Computed values

Compound, Symmetry, Case, Functional, Remark, Work function [eV]
VMoC, P3m1, "(11-20) surface plane, d_slab = 7.4 Å", DFT (LDA), -, 4.2
Ti4SnC2P, P-6m2, "(11-20) surface plane, d_slab = 6.3 Å", DFT-HSE06, -, 3.7
TaNiP, Pnma, "(010) surface plane, d_slab = 3.6 Å", TM, -, 4.6
Ta4FeRh, -, "(101) film, about 8 Å thick", DFT-HSE06, doubtful: this k-mesh is coarse for a metal, 4.4
Ni2CuAl, I4/mmm, "(100) surface, 7.4 Å film", DFT-r2SCAN, -, 4.7
La5RuSn2, Pbam, "(010) surface plane, d_slab = 18.7 Å", vdW-DF3-opt2, -, 3.2
Ta2WMoC4, P3m1, "(11-20) surface, 7.4 Å film", DFT-r2SCAN, -, 4.3
Ag2CuSnSe4, I-42m, "(100) surface plane, d_slab = 8.5 Å", r²SCAN+D3(BJ), -, 5.2
TaWCN, P-6m2, "(11-20) surface plane, d_slab = 4.4 Å", DFT-HSE06, -, 4.3
CuZn3Ga, Cmcm, "(100) surface plane, d_slab = 6.4 Å", DFT-r2SCAN, -, 4.6
TiCr2, -, "film with its surfaces parallel to the (10-10) planes, thickness ≈ 8 Å, Mo substituted for the outermost Cr", DFT-HSE06, -, 4.0
LaIr2GaGe, P4/nmm, "(100) surface plane, d_slab = 12.6 Å", DFT-PBEsol, -, 3.9
Pt4Pd3, Immm, "(010) surface, 7.8 Å film", HISS, -, 5.6
Co6GaAl5, Cmmm, "(010) surface plane, d_slab = 12.0 Å", DFT (LDA), -, 5.0
Ca3Pd2Sn3, C2/m, "(010) surface, 6.9 Å film", DFT-r2SCAN, -, 3.9
MgYAuAg, F-43m, "(110) surface, 9.7 Å film", MS1, -, 3.4
Rh3Si, I4/mcm, "(101) surface, 4.3 Å film", rev-vdW-DF2, -, 5.2
HfTaW2Si2, Fmm2, "(110) surface plane, d_slab = 8.7 Å", DFT-r2SCAN, -, 4.0
Pt8In, I4/mmm, "(100) surface plane, d_slab = 12.6 Å", DFT-HSE06, -, 5.2
GaAlGe, -, "film with its surfaces parallel to the (110) planes, ~11 Å thick, indexed on the ordered crystal's axes, outermost Al replaced by Cd", WC, -, 4.0
RhPd2Cu5, I4/mmm, "(100) surface plane, d_slab = 5.7 Å", DFT-HSE06, -, 4.8
RhAu8, I4/mmm, "(001) surface plane, d_slab = 6.1 Å", DFT-PBEsol, -, 5.4
V-phase Sc2AlSi2, -, "(100) surface plane, d_slab = 16.4 Å", DFT-HSE06, -, 3.6
CrMoAs2, Pmc2_1, "(010) surface plane, d_slab = 12.5 Å", r²SCAN+rVV10, -, 3.4